At the r²SCAN+rVV10 level, isolated Mn(ads) on biaxially strained Ir(111) (ε = −3%, compressive) shows a shortest adatom–Ir bond length at the saddle point of the hop with the lowest activation energy of 2.46 Å, a vertical distance above the clean surface's outermost atom at the saddle of the minimum-barrier hop of 2.07 Å, a net atomic charge from Bader analysis at the saddle of the easiest hop of 0.84 e and a magnitude of the Hirshfeld atomic spin population N↑ − N↓ of the adatom at the easiest hop's saddle point of 4.51 μB.